Simulation summary

compound & symmetry & system & method & result & experiment \\
\hline
B6 Ba2 Mg1 O12 & P$\bar{3}$m1, #164 & - & DFT-r2SCAN & ΔH$_{f}$ -2.77 eV per atom & - \\
LaAuGa$_{2}$ intermetallic & Cmcm, #63 & - & r2SCAN+rVV10 & bulk elastic modulus 92 GPa & - \\
potassium oxide (K$_{2}$O) & P4/n, #85 & non-spin-polarized & DFT-r2SCAN & ΔH$_{f}$ -1.14 eV per atom & K2O (cubic, Fm-3m): formation enthalpy -363 kJ/mol \\
rubidium cobalt arsenide (RbCo$_{2}$As$_{2}$) & I4/mmm, #139 & - & DFT-r2SCAN & density 5.81 g/cc; energy relative to the most stable decomposition products -50 meV per atom; E$_{coh}$ 3.55 eV per atom; DOS at the Fermi level 0.36 per eV per atom & - \\